Calculated properties

| crystal | system | functional | remark | result |
|---|---|---|---|---|
| monoclinic HfO2 | interstitial N complexed with a Nb-for-Hf substitution (N_{i}–Nb_{Hf}), in its lowest form at each charge | DFT (r2SCAN) | the pair may not be bound; the supercell may bias an open shell's anisotropy; not checked against measurements | P_min (q = +3, EF at VBM), lowest principal value of the elastic dipole tensor Pij (P > 0 for expansion) -3.1 eV; intermediate principal component of the defect elastic dipole in charge state +3, Fermi energy at the valence-band maximum, positive for a defect that expands the host 4.8 eV; highest principal component of the elastic dipole tensor, P_max (charge state +3, Fermi level at the valence band maximum, positive for expansion of the host) 9.3 eV |
| 4H-CSi | Mg-for-Si substitution complexed with a Ga-for-Si substitution (MgSi–GaSi), in its lowest form at each charge | DFT (r2SCAN) | the spin is unsure; not checked against measurements | P_min (q = -1, EF at VBM), lowest principal value of the elastic dipole tensor Pij (P > 0 for expansion) 13.6 eV; intermediate principal component of the defect elastic dipole in charge state -1, Fermi energy at the valence-band maximum, positive for a defect that expands the host 14.6 eV; highest principal component of the elastic dipole tensor, P_max (charge state -1, Fermi level at the valence band maximum, positive for expansion of the host) 21.3 eV |